1. polar orthorhombic (Pca21) HfO2 with Sr on 3.12% of the cation sites and compensating vacancies on 1.56% of the O sites, (001) film at -1% biaxial strain, one quasi-random Hf31SrO63 cell, uniform polarization reversal with the polar and spacer layers swapping roles: r²SCAN+rVV10 (remark: not checked against measurements) polarization reversal barrier 85.0 meV per formula unit, ΔE(reversed − initial), same dopant site occupancy 25.7 meV per formula unit, spontaneous polarisation along c, taken as half the switched charge 52.8 μC/cm2
2. Cl⁻ production by DEA to gas-phase IrOCl<sub>2</sub> with IrOCl as the neutral fragment: r²SCAN-D4//ωB97X-D3(BJ) (remark: not checked against measurements) thermodynamic threshold energy at 0 K -0.28 eV